{"compound": "clean (111) surface of copper", "system": "C atom (in C10H14CuO4; bonded to H, 2 C and Cu) of the adsorbed product of the step Cu(acac)2 → Cu(acac)* + acac*, surface coverage 1.14 nm⁻²", "method": "r²SCAN+rVV10", "remark": "the product may have lower forms", "d_C-H [Å]": 1.09, "carbon–carbon bond length [Å]": 1.43, "d_C-Cu [Å]": 2.15, "height relative to the topmost heavy atom of the surface before adsorption [Å]": 3.2}
{"compound": "α-Al2O3(1-102) after hydroxylation, with 4.1 OH/nm² in terminal and 4.1 OH/nm² in bridging positions", "system": "C atom (bonded to H and 2 C; 3.2 Å above the adsorbate-free surface's top heavy atom) of intact adsorbed pyridine, surface coverage 0.82 nm⁻²", "method": "r²SCAN+rVV10", "d_C-H [Å]": 1.08, "smallest bond length d(C–C) [Å]": 1.38, "length of the longest carbon–carbon bond [Å]": 1.39}